* Ru(chd)(CO) adsorbed on Al-terminated RuAl(100), chd: 1,3-cyclohexadiene: rev-vdW-DF2 smallest bond length between Ru of the adsorbate and Al of the surface 2.58 Å, shortest bond from adsorbate Ru to surface Ru 3.02 Å, length of the longest Ru-C bond within the adsorbed species 2.37 Å, maximum C-C bond length within the adsorbate 1.53 Å, C–O bond distance in the adsorbate 1.18 Å